crystal  case  theory  remark  adsorption energy (negative if bound) [eV]
Al(OMe)3 adsorbed on α-cristobalite SiO2(101) with 4.9 single silanols per nm²  non-dissociative adsorption, θ = 0.61 nm⁻²  HSE06-D3//r²SCAN+rVV10  the same calculation in r2SCAN+rVV10 missed its lab check; counts from the monomer, though the vapour can be largely dimers  -1.94